Compound, Symmetry, Functional, E_form [eV per atom]
trigonal Cu6Hf2ZrAs6, "P-31m, no. 162", DFT-PBEsol, -0.4